PBE gives PtAu (P4/mmm) (3 + 3 superlattice) a density of 19.43 g/cm³, a mean distance to the nearest neighbour of 2.822 Å, a lattice constant a of 2.857 Å, a lattice constant c of 12.32 Å, a mean distance from Pt to its 12 nearest neighbours of 2.833 Å and a mean distance from Au to its 12 nearest neighbours of 2.912 Å.

r²SCAN gives Ga3AlSb2As2 (Pmm2) (2 + 2 superlattice) a mean distance from As to its 4 nearest neighbours of 2.497 Å.

LDA predicts that ZrTiMo2N4 (#25) ((1,1) superlattice) has an energy of formation of -1.32 eV per atom.

PBE gives LiAgPdO2 (#44) a lattice constant a of 3.018 Å, a lattice constant b of 4.445 Å, a lattice constant c of 9.498 Å, a density of 6.599 g/cm³, a mean distance to the nearest neighbour of 2.067 Å and a mean distance from Ag to its 2 nearest neighbours of 2.242 Å.

PBE gives SnPbZrRuO6 (#160) ((2,2) superlattice) (remark: doubtful) a spin polarisation near the Fermi level of -66.89 %.

MACE-MPA-0 (machine-learned potential) predicts that MgGeAsP (#81) ((2,2) superlattice) has a bulk modulus of 63 GPa.

LDA predicts that CuPt-ordered Ga0.5Al0.5As (remark: doubtful: it includes the strain energy of another functional's geometry) has an energy of formation of -0.37 eV per atom.

PBE predicts that Hf2Zr2CN3 (C2/m) (2 + 2 superlattice) has a volume of 12.2 Å³ per atom.